Calculated properties

## amorphous-phase InGaZnO$_{4}$, In atom (bonded to 4 O; 3.89 Å from the defect) at an O vacancy holding one H (charge -1; as H on metal; the missing O was bonded to 3 In and 1 Zn; nearest metals In at 1.7 Å, Zn at 1.7 Å, In at 2.1 Å, In at 2.5 Å and Ga at 3.6 Å)
DFT-r2SCAN results
remark: such values missed their lab check, which had only other elements; a learned potential made the glass; it may ionize in a larger cell; metals trap two of the electrons, and in HSE06 such forms are almost never as stable as charge +1
quadrupole coupling C_Q of ¹¹⁵In: 188 MHz
field-gradient asymmetry η: 0.29

## amorphous In-Ga oxide (In:Ga = 2:1), In atom (bonded to 5 O; 2.64 Å from the defect) at interstitial H (charge +1; as a hydroxyl; nearest metals In at 2.5 Å, In at 2.6 Å, In at 2.7 Å, In at 2.7 Å and Ga at 3.2 Å)
HSE06 on r2SCAN geometries results
remark: such values missed their lab check, which had only other elements; a learned potential made the glass
quadrupole coupling C_Q of ¹¹⁵In: 135 MHz

## amorphous mixed oxide of indium, gallium and zinc in the atomic proportions 2:3:1, In atom (bonded to 5 O; 3.99 Å from the defect) at an O vacancy (charge 0; the missing O was bonded to 2 Ga and 1 Zn; nearest metals Ga at 1.5 Å, Zn at 1.8 Å, In at 2.5 Å, Ga at 3.0 Å and Zn at 3.2 Å)
HSE06 on r2SCAN geometries results
remark: such values missed their lab check, which had only other elements; a learned potential made the glass
quadrupole coupling C_Q of ¹¹⁵In: -374 MHz

## amorphous In-Zn oxide (In:Zn = 1:3), In atom (bonded to 5 O; to 6 O without the defect; 2.38 Å from the defect) at an O vacancy (charge +2; the missing O was bonded to 1 In and 4 Zn; nearest metals Zn at 2.0 Å, Zn at 2.1 Å, Zn at 2.3 Å, In at 2.4 Å and Zn at 3.0 Å)
DFT-r2SCAN results
remark: such values missed their lab check, which had only other elements; a learned potential made the glass; includes a lasting rearrangement of the glass; the sign means little, as η is near 1
quadrupole coupling C_Q of ¹¹⁵In: 113 MHz
field-gradient asymmetry η: 0.94

## amorphous-phase In$_{2}$O$_{3}$, In atom (bonded to 5 O; 3.44 Å from the defect) at interstitial H (charge -1; as a hydroxyl; nearest metals In at 2.6 Å, In at 2.7 Å, In at 2.9 Å, In at 3.2 Å and In at 3.2 Å)
LAK on r2SCAN geometries results
remark: such values missed their lab check, which had only other elements; a learned potential made the glass; metals trap two of the electrons, and in HSE06 such forms are almost never as stable as charge +1; includes a lasting rearrangement of the glass
quadrupole coupling C_Q of ¹¹⁵In: 112 MHz

## amorphous In-Ga-Zn oxide (In:Ga:Zn = 3:1:1), In atom (bonded to 4 O; to 5 O without the defect; 2.86 Å from the defect) at an O vacancy holding one H (charge +1; as H on metal; the missing O was bonded to 2 In, 1 Ga and 1 Zn; nearest metals Ga at 1.8 Å, Zn at 2.3 Å, In at 2.6 Å, In at 2.9 Å and In at 3.1 Å)
LAK on r2SCAN geometries results
remark: such values missed their lab check, which had only other elements; a learned potential made the glass
quadrupole coupling C_Q of ¹¹⁵In: -343 MHz

## amorphous indium zinc oxide with an atomic In:Zn ratio of 5:1, In atom (bonded to 5 O at 2.05 to 2.21 Å), no defects, quench #5
HSE06 on r2SCAN geometries results
remark: such values missed their lab check, which had only other elements; a learned potential made the glass
quadrupole coupling C_Q of ¹¹⁵In: -75 MHz

## amorphous indium gallium oxide with an atomic In:Ga ratio of 3:1, In atom (bonded to 6 O; 3.40 Å from the defect) at interstitial H (charge +1; as a hydroxyl; nearest metals Ga at 2.4 Å, In at 2.6 Å, In at 2.7 Å, In at 3.4 Å and In at 3.6 Å)
HSE06 on r2SCAN geometries results
remark: such values missed their lab check, which had only other elements; a learned potential made the glass
quadrupole coupling C_Q of ¹¹⁵In: -199 MHz

## amorphous In-Ga-Zn oxide (In:Ga:Zn = 2:1:3), In atom (bonded to 6 O at 2.03 to 2.37 Å), defect-free, quenched sample 4
HSE06 on r2SCAN geometries results
remark: such values missed their lab check, which had only other elements; a learned potential made the glass; the sign means little, as η is near 1
quadrupole coupling C_Q of ¹¹⁵In: -360 MHz

## amorphous indium gallium oxide with an atomic In:Ga ratio of 1:1, In atom (bonded to 6 O at 2.05 to 2.29 Å), no defects, quench #8
DFT-r2SCAN results
remark: such values missed their lab check, which had only other elements; a learned potential made the glass
quadrupole coupling C_Q of ¹¹⁵In: 240 MHz
field-gradient asymmetry η: 0.74

## amorphous mixed oxide of indium, gallium and zinc in the atomic proportions 3:2:1, In atom (bonded to 5 O; to 6 O without the defect; 2.34 Å from the defect) at an O vacancy (charge +2; the missing O was bonded to 4 In; nearest metals In at 2.3 Å, In at 2.4 Å, In at 2.6 Å, In at 2.7 Å and Ga at 3.3 Å)
HSE06 on r2SCAN geometries results
remark: such values missed their lab check, which had only other elements; a learned potential made the glass; the structure isn't a minimum in HSE06
quadrupole coupling C_Q of ¹¹⁵In: 78 MHz

## amorphous indium zinc oxide with an atomic In:Zn ratio of 1:1, In atom (neighbours O at 2.10, 2.11, 2.12, 2.15 and 2.17 Å; nearest metal Zn at 3.09 Å; 2.48 Å from the defect) at an O vacancy (charge +2; the missing O was bonded to 3 In and 1 Zn; nearest metals In at 2.0 Å, Zn at 2.2 Å, In at 2.4 Å, In at 2.5 Å and In at 3.5 Å)
LAK on r2SCAN geometries results
remark: such values missed their lab check, which had only other elements; a learned potential made the glass
quadrupole coupling C_Q of ¹¹⁵In: 170 MHz
field-gradient asymmetry η: 0.65